First-principles data

Formula; Symmetry; System; Theory; Remark; Result
Al (aluminum); P-62m; -; DFT (r2SCAN); doubtful: the k-mesh, or the interpolation on it, may be too coarse; DOS near EF (about ±0.2 eV) 0.393 states/eV per atom
CuInSiSe4; I-4; -; hybrid DFT (HSE06); -; "calculated lowest direct bandgap 2.243 eV; hole eff. mass (directional harmonic avg.) 0.428 mₑ"
Lu2ScZrP4; P2/m; -; DFT (PBEsol); without LO-TO splitting; top zone-centre optical mode 352 1/cm
AgNiP; F-43m; on the lattice of CuNiP; DFT (LDA); -; "DOS near EF (about ±0.2 eV) 0.516 states/eV per atom; mean Fermi speed 7.168 10⁵ m/s; maximum atom-resolved spin moment 0.000 μ_B"